Cd1 Sn1 Te4 Tl2 (I-42m); PET-OMat-S (machine-learned potential); enthalpy of formation -0.22 eV/atom